Within r²SCAN, Cu replacing Zn (CuZn) (site 3 of 4) in ordered ZnS₀.₇₅Se₀.₂₅ in #160 (1 of 16 replaced) is found to have an a of 3.842 Å, a unit cell dimension c of 37.91 Å, an average distance from the impurity site to the 4 nearest atoms of 2.312 Å and a volume change per atom of -0.674 %. Within TM, DyNiIn₂ in #63 is found to have a net spin moment of 1.21 μ_B/atom.